Calculations on Na2ZnSiO4 (Pc) with revPBE (remark: doubtful) yield a hole effective mass mh* harmonically averaged over directions of 4.978 mₑ.